Computed values

lateral S diffusion within the coincidence-lattice interface of Cu(111) on N-terminated TiN(111), periodic interface cell with 4:3 surface cells, 30° between the lattices, TiN strain -2.4% × -2.4% by r2SCAN (remark: this method missed its lab check; an idealized interface) => ΔE_sub of S relative to the most stable S state there 0.05 eV, energy difference between the substitutional S–vacancy pair on Cu sites and the most stable state of S there 0.00 eV
O/TiN(111) (1 ML in bulk-continuation N sites, 1/3 of the O present as OH), Hf atom (in C8H27HfN4; bonded to 4 N, and to O of the surface) of reacted Hf(NMe2)4 (turned into C8H27HfN4 (with H3 from the slab, on O)), at a coverage of 0.62/nm² by r2SCAN+rVV10 (remark: an idealized termination; other products may be lower) => min. Hf-N bond distance 2.08 Å, maximum Hf–N bond length 2.24 Å, d(Hf–O_surf) 2.05 Å, z coordinate relative to the highest non-hydrogen atom of the slab without adsorbate 2.2 Å
the reaction MoO2Br2* + H* → MoO2Br* + HBr* on Si-terminated tetragonal MoSi2(112) precovered with 7.3 H per nm², 1.24 nm² cell by optB88-vdW//rev-vdW-DF2 (remark: the same calculation in rev-vdW-DF2 missed its lab check on clean surfaces' barriers; the surface itself rearranges; the layer rearranges into a higher form than its reference, and a lower one may exist; the clean surface's value is doubtful) => ΔΔE_TS (covered − clean, each vs. gas phase) 0.55 eV
a single Ru adatom on monolayer WS2 under 1.5% of biaxial tension by r2SCAN+rVV10 => shortest interatomic distance to S at the equilibrium adsorption site (lowest in energy) 2.27 Å, vertical adatom height in the most favourable adsorption site, referenced to the clean surface's outermost atom 1.20 Å, net Bader charge at the lowest-energy adsorption site 0.38 e, abs(μ_spin) on the adatom (Hirshfeld, lowest site) 1.42 Bohr magnetons
ferroelectric orthorhombic HfO2, C_{O}–C_{O} center, charge +4, at a 4-fold site of O, C1 symmetry, local vibrational mode: the 3rd highest of 4 by HSE06 at r2SCAN's lattice (remark: its lab check passed, but had no case like this) => vibrational frequency in the harmonic approximation 991 cm^-1
reaction AlH3(N(CH3)3)* → AlH3* + N(CH3)3* on Al/Ni-terminated NiAl(110) precovered with 3.0 (EtCp) per nm², cell cross-section 1.64 nm^2 by harmonic transition-state theory on rev-vdW-DF2 (remark: this method missed its lab check on clean surfaces' barriers; the layer rearranges into a higher form than its reference, and a lower one may exist; only an estimate, as no saddle converged; may be too fast, as any rise to the separated fragments isn't counted) => log10 of the rate constant of the forward reaction in s⁻¹ at 200 °C 5.1, log10 of the rate constant of the forward reaction in s⁻¹ at 300 °C 6.3, log10 of the rate constant of the forward reaction in s⁻¹ at 400 °C 7.1
monoclinic ZrO2 (space group P21/c), Cl on O's site next to Ga on Zr's site, in its lowest form at each charge by DD-r2SCAN (remark: not checked against measurements) => lowest diagonal component of the elastic dipole tensor in its principal axes, for charge state -2 and a Fermi level at the valence band edge (positive if it swells the crystal) 7.2 eV, intermediate principal component of the defect elastic dipole in charge state -2, Fermi energy at the valence-band maximum, positive for a defect that expands the host 12.9 eV, most positive principal value of the elastic dipole tensor for charge state -2, Fermi level pinned at the VBM (positive for an expansive defect) 14.3 eV
a single Ge adatom on Cu(111) by r2SCAN+rVV10 => adatom–Cu bond length (shortest) at the lowest-barrier diffusion transition state 2.32 Å, transition-state height above the clean surface's topmost atom, for the lowest-barrier hop 1.83 Å, Bader charge in the transition state (TS) of the easiest hop 0.17 e, abs(μ_spin) on the adatom (Hirshfeld, easiest-hop saddle) 0.00 Bohr magnetons
diffusion of the interstitial C along the coincidence interface of RuAl(110) with Ti(0001), matched at 10:18 surface cells, rotated by 5.3°, Ti strained by -2.2% and -4.2% by r2SCAN (remark: this method missed its lab check; an idealized interface; the defect probably lies lower away from the interface) => diffusion barrier along [001] 1.28 eV, diffusion barrier along [1-10] 1.28 eV, excess migration barrier over bulk for the easiest direction -0.43 eV, migration barrier in the easiest direction minus the bulk's, plus the segregation energy -2.02 eV
clean InAs(110), reaction H2O → OH* + H* (dissociative adsorption), periodic surface cell, 1.57 nm² by transition-state theory on r2SCAN+rVV10 (remark: this method missed its lab check on barriers) => lg(r/s⁻¹) per free surface site, gas → TS, 1 Torr, 200 °C -3.9, lg(r/s⁻¹) per free surface site, gas → TS, 1 Torr, 300 °C -2.7, lg(r/s⁻¹) per free surface site, gas → TS, 1 Torr, 400 °C -1.9, log10 of the rate coefficient in s⁻¹ for crossing the barrier out of the adsorbed state at 100 °C -6.2, log10 of the rate coefficient in s⁻¹ for crossing the barrier out of the adsorbed state at 200 °C -2.2, log10 of the rate coefficient in s⁻¹ for crossing the barrier out of the adsorbed state at 300 °C 0.4
deposition of rhodium on Rh(211) by thermal ALD cycles of Rh(CF3COCHCOCF3)(CO)2/N2H4, doses: 10 Pa for 2 s then 100 Pa for 10 s, with 5 s purges, hfac: hexafluoroacetylacetonate by a mean-field microkinetic model on RPBE//rev-vdW-DF2 (worse than guessing on published processes) (remark: this model missed its lab check; every site acts as a step edge in the model; the precursor already loosens a ligand as it lands; the model has no sink for the precursor's carbon, so any that stays limits growth) => minimum temperature of the ALD window, scanned from 50 to 400 °C 250 °C
zinc-blende GaAs (space group F-43m), C_{As}–V_{As} center, defect charge -1, electron spin 1/2, point symmetry ~C1 by DD-PBE0 on HSE06 geometries (remark: this charge is never the stable one) => total spin population on the As atoms 0.35 electrons, total spin population on the C atoms 0.00 electrons, total spin population on the Ga atoms 0.65 electrons
amorphous Ga-Zn oxide (Ga:Zn = 2:1), O atom (neighbours Ga at 1.85 Å (which has 5 O), Zn at 1.89 Å (4 O), Ga at 1.97 Å (4 O); 2.52 Å from the defect) at an O vacancy holding one H (charge +1; as H on metal; the missing O was bonded to 2 Ga and 1 Zn; nearest metals Ga at 1.6 Å, Zn at 1.9 Å, Ga at 2.1 Å, Zn at 3.4 Å and Zn at 3.7 Å) by r2SCAN (remark: such values missed their lab check; a learned potential made the glass) => NQCC C_Q for ¹⁷O 4.87 MHz, EFG asymmetry parameter η 0.59
2H-AlN, Hf_{Al}–Sc_{Al} center, charge -1, spin 1, about Cs symmetry, nucleus: Al with 4 N at 1.87 to 1.92 Å, 4.63 Å from the atom with the most spin by DD-PBE0 on HSE06 geometries => Voronoi spin population of the atom 0.010 electrons
zinc-blende Si0.5Ge0.5, vanadium interstitial defect, an ordered alloy, charge 0, spin 1/2, about C3v symmetry, nucleus: Si with 4 Ge at 2.40 Å, 9.93 Å from the atom with the most spin, mean of 3 alike by DD-PBE0 on HSE06 geometries (remark: the ground state is unsure; the isotropic part lacks core polarization) => ²⁹Si isotropic hyperfine coupling constant 4.25 MHz, ²⁹Si anisotropic HFCC A_aniso (A∥ = A_iso + 2A_aniso) -0.23 MHz
hexagonal TaSi2 (space group P6222), diffusion of interstitial Cl by r2SCAN+rVV10 on rescaled r2SCAN geometries (remark: not checked against measurements) => classical energy barrier to three-dimensional migration (no ZPE) 0.91 eV, 3D diffusion barrier with r2SCAN zero-point correction 0.89 eV
amorphous 10:1:1 indium-gallium-zinc oxide, O atom (neighbours Zn at 1.88 Å (which has 4 O), In at 2.08 Å (6 O), Zn at 2.11 Å (5 O), In at 2.40 Å (6 O); 2.57 Å from the defect) at interstitial H (charge -1; as H on metal; nearest metals Zn at 1.8 Å, In at 1.9 Å, In at 2.9 Å, In at 3.3 Å and In at 3.4 Å) by LAK ΔSCF on r2SCAN geometries (remark: not checked against measurements; a learned potential made the glass; the structure isn't a minimum in HSE06; usually not the lowest form at this charge; without the cell's charged background, about 0.2 eV higher per unit of positive charge) => O 1s core-level shift (CLS) from the mean O binding energy in the pristine film -0.67 eV
amorphous 3:1:1 indium-gallium-zinc oxide, In atom (with a share of the trapped electrons; neighbours O at 2.10, 2.16, 2.21, 2.32 and 2.43 Å; nearest metal In at 2.93 Å; 2.58 Å from the defect) at interstitial H (charge -1; as a hydroxyl; nearest metals Ga at 2.5 Å, In at 2.6 Å, In at 2.6 Å, Ga at 2.6 Å and In at 3.1 Å) by LAK ΔSCF on r2SCAN geometries (remark: not checked against measurements; a learned potential made the glass; metals trap two of the electrons, and in HSE06 such forms are almost never as stable as charge +1; without the cell's charged background, about 0.2 eV higher per unit of positive charge) => In 3d core-level shift (CLS) from the mean In binding energy in the pristine film 0.00 eV
reaction Cu(hfac)(vtms)* → Cu(hfac)* + vtms* on Al-terminated θ-CuAl2(001) precovered with 13.7 H per nm², 1.83 nm² cell, hfac: hexafluoroacetylacetonate, vtms: vinyltrimethylsilane, SiC5H12 by optB88-vdW//rev-vdW-DF2 (remark: the same calculation in rev-vdW-DF2 missed its lab check on clean surfaces' barriers; the barrier may be far too high, as the path may not begin at the reactant's lowest pose; the saddle has no imaginary mode on a rigid slab; the surface itself rearranges; the layer rearranges into a higher form than its reference, and a lower one may exist; may include a further rebuilding of the surface; further bonds break past the saddle) => transition-state energy referenced to the vapour-phase reactant -1.78 eV
amorphous 5:1:6 indium-gallium-zinc oxide, In atom (bonded to 6 O at 2.14 to 2.32 Å), undefected host, quenched structure no. 5 by r2SCAN with semicore states (remark: such values missed their lab check, which had only other elements; a learned potential made the glass) => ¹¹⁵In C_Q 165 MHz
a free-standing (0001) film of 7 cation layers cut from α (corundum, R-3c) Al2O3, indexed on a 4.8 × 4.8 × 13.0 Å cell, 2×2 cell, bare, doped with 1 In for Al per 78 Å² cell, dopants in the second cation layer by r2SCAN+rVV10 (remark: not checked against measurements) => solution energy (taking up bixbyite In2O3 and giving off corundum) 1.242 eV per In, E_vac offset change vs. undoped film (dopant-side face − far face) -0.11 eV
amorphous-phase GeSe2, one CH4 molecule, at rest in the lowest-energy site of one cell, centered 1.9 Å from the nearest atom of the pristine glass, shortest contact H–Se 2.99 Å by r2SCAN+rVV10 (remark: a learned potential made the glass; counted from a lower form of the glass) => harmonic vibrational frequency of the guest's highest mode with the glass atoms frozen 3130 cm^-1, 2nd highest harmonic vibrational wavenumber of the guest in the rigid glass 3120 cm^-1, ω_harm of the guest (3rd highest mode, fixed host) 3110 cm^-1, guest harm. vib. freq. (4th highest, glass fixed) 2990 cm^-1, guest harm. vib. freq. (5th highest, glass fixed) 1530 cm^-1, guest harm. vib. freq. (6th highest, glass fixed) 1530 cm^-1
tetragonal SrTiO3 (space group I4/mcm), Pt_{Ti}, total magnetic moment 1 μB for q = +1 and 0 μB for q = 0 by r2SCAN (remark: depends on the cell's size; may include a distortion of the host itself; from an extrapolated curve; such values missed their lab check) => relaxation energy in charge state +1, from the equilibrium geometry of charge state 0 0.64 eV, Huang–Rhys factor in charge state +1, starting from the geometry of charge state 0 12
α-Al2O3 (space group R-3c), Si on Al's site next to Si on Al's site, charge -1, spin 1/2, about C3 symmetry, nucleus: O with 4 Al at 1.85 to 1.98 Å, 4.11 Å from the atom with the most spin, mean of 3 alike by DD-PBE0 on HSE06 geometries (remark: this charge is never the stable one) => isotropic ¹⁷O hyperfine constant A_iso -3.18 MHz, ¹⁷O dipolar hyperfine coupling T (A∥ = a_iso + 2T) -0.41 MHz, quadrupolar coupling constant χ of oxygen-17 2.25 MHz, Voronoi spin population of the atom 0.002 electrons